Calculations on an O atom (bonded to 2 Ga and 2 Zn; to 2 Ga and 1 Zn without the defect; 3.01 Å from the defect) at an O vacancy (charge 0; the missing O was bonded to 2 Ga and 1 Zn; nearest metals Ga at 1.6 Å, Zn at 1.8 Å, Ga at 2.3 Å, Ga at 2.5 Å and Zn at 3.4 Å) in non-crystalline Ga-Zn oxide of metal composition Ga:Zn = 2:1 with DFT (r2SCAN) (remark: not checked against measurements; a learned potential made the glass; with the core hole its sign may differ) yield an initial-state chemical shift of the O 1s binding energy from its mean in the defect-free film of 0.40 eV and a defect-induced initial-state shift in the O 1s binding energy of the same atom of 0.08 eV. Calculations on an N atom (bonded to 2 C and Hf) of intact adsorbed HfCp(NMe2)3 on clean (001) face of HfO2 in the monoclinic phase (at a coverage of 0.95/nm²) with HSE06 ΔSCF on r2SCAN+rVV10 geometries (remark: not checked against measurements; the surface is metastable, as it has a lower form; partly dissociated, with a bond stretched by over 18%; a bond of the surface opens) yield a core-level shift of N 1s, referenced to N bonded to 2 C and Hf in isolated HfCp(NMe2)3, mean of 3 such atoms of -0.28 eV. Calculations on an isolated [110] wire in vacuum, 0.94 nm in diameter, of Al3Ti (I4/mmm, #139) (D0_22, 24-atom repeat unit (Al18Ti6)) with PBEsol on rescaled r2SCAN geometries yield a g(E_F), electronic density of states per atom at the Fermi level of 0.809 states/(eV atom). Calculations on grain boundary diffusion of Pb along the Σ5 (310)[001] symmetric tilt grain boundary in fcc Rh with DFT (r2SCAN) (remark: this method missed its lab check) yield an energy difference between substitutional Pb and the most stable state of Pb there of 0.00 eV, an E(Pb_Rh + V_Rh pair) − E(most stable Pb state there) of 0.59 eV and an energy difference between the Pb interstitial or interstitialcy and the most stable state of Pb there of 0.95 eV. With r2SCAN+rVV10, we obtain for InMe3 adsorbed on TiN(111), with a full layer of F in the places of the next N (coverage 1.08 per nm², intact) (remark: an idealized termination) a shortest bond from adsorbate In to surface F of 2.68 Å. Calculations on scandium diffusing by the vacancy mechanism in TaN (P-62m, #189) (on the Ta sublattice, in a pair with one Ta vacancy) with DFT (r2SCAN) (remark: not checked against measurements; may not be converged with the cell's size) yield a solute–vacancy binding energy (positive = attractive) of -0.39 eV. With DFT (r2SCAN), we obtain for an oxygen monovacancy (V_O) in cubic CeO2 (total spin moment of 0 μB in the +2 charge state and 1 μB in the +1 charge state) (remark: depends on the cell's size; this method missed its lab check) an ε(2+/+) − E_v of 2.16 eV and an E_c − ε(2+/+) of 0.07 eV. With PBEsol on r2SCAN+rVV10 geometries, we obtain for an orthorhombic (Pca2_1) HfO2(001) ferroelectric capacitor with W(110) electrodes at zero bias (8 cation planes thick, bcc W strained to fit the film, abrupt single-domain model, polarization counted from cubic fluorite, with 1/2 N added for each outermost cation at its top interface) (remark: not checked against measurements) a Φ_Bn(P↑) − Φ_Bn(P↓), averaged over both interfaces of -0.23 eV and an energy of the up-polarized state relative to the down-polarized state of 0.04 J/m2.